Relaxed structures from a DFT study of Si on Ga's site next to interstitial H in GaAs (F-43m)

They can include metastable forms, forms that only their symmetry keeps from distorting, and reference structures, such as a clean host or a free molecule. Many lattices were held, and may come from another functional. Learned potentials proposed many of the starting structures, and made any amorphous part.

A supercell with the defect (108 As, 107 Ga, 1 H and 1 Si atoms, charge +1, net moment 1 μB), relaxed in HSE06:
217
Lattice="0 0 -17.0037 17.0042 0 0 0 -17.0043 0" pbc="T T T"
Ga 0.003 -17.001 -17.002
Ga 11.341 -16.993 -16.994
Ga 14.174 -14.166 -17
Ga 8.505 -8.499 -16.996
Ga 14.212 -8.503 -16.962
Ga 0.011 -5.664 -16.994
Ga 11.35 -5.656 -16.981
Ga 2.839 -2.83 -17
Ga 8.503 -2.793 -16.962
Ga 14.178 -2.827 -16.996
As 1.419 -15.585 -15.587
As 7.087 -15.584 -15.596
As 12.757 -15.578 -15.582
As 4.252 -12.752 -15.597
As 9.919 -12.752 -15.59
As 15.588 -12.749 -15.586
As 1.42 -9.917 -15.596
As 7.085 -9.918 -15.59
As 12.755 -9.919 -15.587
As 4.251 -7.085 -15.59
As 9.922 -7.082 -15.586
As 15.612 -7.077 -15.562
As 1.425 -4.247 -15.582
As 7.085 -4.25 -15.588
As 12.764 -4.24 -15.57
As 4.255 -1.416 -15.586
As 9.928 -1.391 -15.561
As 15.592 -1.412 -15.582
Ga 8.5 -16.993 -14.158
Ga 14.172 -17.001 -14.166
Ga 5.663 -14.177 -14.181
Ga 11.336 -14.166 -14.168
Ga 17.003 -14.171 -14.172
Ga 2.828 -11.341 -14.181
Ga 8.5 -11.34 -14.175
Ga 14.168 -11.337 -14.168
Ga 0.011 -8.506 -14.159
Ga 5.664 -8.505 -14.175
Ga 11.339 -8.503 -14.172
Ga 2.837 -5.669 -14.168
Ga 8.502 -5.666 -14.172
Ga 14.18 -5.664 -14.159
Ga 0.003 -2.832 -14.166
Ga 5.667 -2.837 -14.17
Ga 11.341 -2.825 -14.159
Ga 2.833 -0.002 -14.172
As 4.25 -15.591 -12.757
As 9.921 -15.585 -12.752
As 15.587 -15.585 -12.751
As 1.413 -12.754 -12.757
As 7.081 -12.763 -12.767
As 12.752 -12.75 -12.75
As 4.241 -9.923 -12.767
As 9.918 -9.922 -12.76
As 1.418 -7.083 -12.751
As 7.081 -7.085 -12.76
As 12.754 -7.086 -12.754
As 4.253 -4.252 -12.751
As 9.918 -4.25 -12.754
As 1.418 -1.417 -12.751
As 7.086 -1.426 -12.751
As 15.578 -9.917 -12.75
As 15.592 -4.247 -12.744
As 12.757 -1.412 -12.744
Ga 5.647 -11.357 -11.364
Ga 8.492 -8.512 -11.356
Ga 11.336 -17.002 -11.333
Ga 2.825 -14.179 -11.345
Ga 8.492 -14.183 -11.349
Ga 14.167 -14.171 -11.336
Ga 11.332 -11.335 -11.339
Ga 16.993 -11.341 -11.342
Ga 2.822 -8.512 -11.348
Ga 14.16 -8.502 -11.327
Ga 0.001 -5.669 -11.332
Ga 5.67 -5.672 -11.339
Ga 11.344 -5.66 -11.347
Ga 2.833 -2.838 -11.337
Ga 8.503 -2.844 -11.328
Ga 14.174 -2.83 -11.331
Ga 5.663 -0.012 -11.342
Ga 17.002 -0.002 -11.337
As 7.065 -9.938 -9.955
As 1.413 -15.591 -9.92
As 7.08 -15.602 -9.93
As 12.752 -15.585 -9.916
As 4.239 -12.764 -9.93
As 9.918 -12.775 -9.941
As 15.577 -12.752 -9.918
As 1.402 -9.923 -9.929
As 12.731 -9.916 -9.9
As 4.23 -7.085 -9.94
As 9.914 -7.089 -9.944
As 15.584 -7.085 -9.918
As 1.419 -4.252 -9.917
As 7.087 -4.272 -9.9
As 12.752 -4.251 -9.919
As 4.251 -1.426 -9.919
As 9.918 -1.419 -9.919
As 15.588 -1.416 -9.915
Ga 8.449 -11.401 -8.566
Ga 5.606 -8.554 -8.564
Ga 5.647 -14.2 -8.523
Ga 11.331 -14.173 -8.5
Ga 16.993 -14.177 -8.506
Ga 2.805 -11.357 -8.523
Ga 14.165 -11.333 -8.499
Ga 11.315 -8.472 -8.504
Ga 16.999 -8.504 -8.506
Ga 2.831 -5.672 -8.5
Ga 8.533 -5.688 -8.504
Ga 14.17 -5.667 -8.505
Ga 0 -2.837 -8.503
Ga 5.671 -2.838 -8.499
Ga 11.337 -2.833 -8.505
Ga 2.827 -0.012 -8.507
Ga 8.5 -0.005 -8.506
Ga 14.168 0.001 -8.502
As 4.24 -15.602 -7.09
As 9.918 -15.593 -7.088
As 15.578 -15.584 -7.083
As 1.402 -12.763 -7.089
As 7.065 -12.79 -7.106
As 12.732 -12.734 -7.083
As 9.855 -9.972 -7.137
As 4.215 -9.938 -7.105
As 15.584 -9.918 -7.085
As 1.41 -7.085 -7.089
As 7.037 -7.15 -7.134
As 12.75 -7.085 -7.076
As 4.27 -4.272 -7.083
As 9.92 -4.252 -7.078
As 15.586 -4.25 -7.085
As 1.419 -1.426 -7.084
As 7.085 -1.419 -7.085
As 12.754 -1.417 -7.085
Si 8.278 -8.732 -5.893
Ga 0.012 -16.993 -5.67
Ga 2.822 -14.183 -5.678
Ga 8.492 -14.19 -5.678
Ga 14.161 -14.162 -5.667
Ga 5.604 -11.401 -5.721
Ga 16.999 -11.34 -5.67
Ga 2.814 -8.512 -5.678
Ga 14.178 -8.499 -5.665
Ga 17.002 -5.666 -5.668
Ga 11.433 -5.57 -5.678
Ga 2.842 -2.844 -5.667
Ga 8.505 -2.826 -5.665
Ga 14.212 -2.793 -5.667
Ga 5.664 -0.005 -5.671
Ga 11.339 -0.002 -5.668
Ga 11.316 -11.339 -5.638
Ga 5.667 -5.688 -5.637
H 9.171 -7.846 -4.995
As 7.082 -15.593 -4.252
As 12.754 -15.588 -4.252
As 4.229 -12.774 -4.252
As 9.914 -12.778 -4.256
As 15.584 -12.752 -4.251
As 7.033 -9.972 -4.316
As 1.41 -9.922 -4.252
As 12.751 -9.91 -4.25
As 4.226 -7.089 -4.257
As 7.092 -4.252 -4.251
As 1.416 -4.25 -4.252
As 4.251 -1.419 -4.252
As 1.418 -15.585 -4.249
As 15.588 -7.082 -4.248
As 12.817 -4.187 -4.231
As 9.922 -1.415 -4.248
As 15.613 -1.391 -4.243
As 10.238 -6.762 -3.932
Ga 8.532 -11.338 -2.854
Ga 5.666 -8.472 -2.856
Ga 2.837 -17.002 -2.834
Ga 14.18 -16.993 -2.829
Ga 0.002 -14.166 -2.834
Ga 5.67 -14.173 -2.839
Ga 11.344 -14.181 -2.826
Ga 2.831 -11.334 -2.839
Ga 14.17 -11.339 -2.832
Ga 17.002 -8.503 -2.832
Ga 2.823 -5.66 -2.826
Ga 14.193 -5.656 -2.82
Ga 0.011 -2.825 -2.829
Ga 5.665 -2.833 -2.833
Ga 11.349 -2.811 -2.821
Ga 8.502 -0.002 -2.831
Ga 11.431 -8.512 -2.739
Ga 8.492 -5.569 -2.737
As 4.254 -15.585 -1.419
As 9.918 -15.588 -1.416
As 15.593 -15.578 -1.413
As 1.419 -12.75 -1.419
As 12.753 -12.753 -1.417
As 7.087 -12.734 -1.438
As 4.27 -9.916 -1.439
As 9.92 -9.91 -1.419
As 15.587 -9.919 -1.416
As 1.416 -7.086 -1.416
As 7.094 -7.084 -1.421
As 12.817 -7.067 -1.353
As 4.251 -4.251 -1.418
As 9.939 -4.187 -1.353
As 15.604 -4.24 -1.406
As 1.425 -1.411 -1.413
As 7.085 -1.417 -1.416
As 12.765 -1.399 -1.406
Ga 2.834 -14.171 -0.004
Ga 8.503 -14.162 -0.01
Ga 0.001 -11.337 -0.002
Ga 5.671 -11.333 -0.005
Ga 11.338 -11.339 0
Ga 2.843 -8.502 -0.01
Ga 5.665 -5.667 0
Ga 5.668 0.001 -0.003
